Computed values

Compound & Case & Functional & Remark & Defect-induced initial-state O 1s core-level shift for one atom 3.6 Å from the defect center [eV] & Defect-induced initial-state O 1s core-level shift for one atom 3.7 Å from the defect center [eV] & Mean initial-state O 1s core-electron binding energy shift (ΔCEBE) induced by the defect on 2 atoms lying 3.9 Å from its centre [eV] & Defect-induced initial-state O 1s core-level shift for one atom 4.0 Å from the defect center [eV] & Mean initial-state O 1s core-electron binding energy shift (ΔCEBE) induced by the defect on 2 atoms lying 4.1 Å from its centre [eV] \\
\hline
atomistic model 2 of SiO2 on the (001) surface of silicon & Si dangling bond (backed by three O) (charge 0; spin moment 1 μB; 2.6 Å into the amorphous SiO2 from the interface; nearest its centre are Si at 0.0 Å, O at 1.6 Å and O at 1.6 Å) in a stack & PBEsol on HSE06 geometries & atoms' shifts narrowly missed their lab check; one small model of the interface & 0.01 & -0.01 & 0.00 & 0.00 & -0.01 \\